{"compound": "GeSc2Si", "space_group": "Amm2, orthorhombic", "system": "+1.12% shear strain between [010] and [001]", "method": "PBEsol+SOC", "electronic DOS in a window of about ±0.2 eV centered on the Fermi energy [states/eV per atom]": 0.518, "Fermi velocity averaged over the Fermi surface [10⁵ m/s]": 4.331}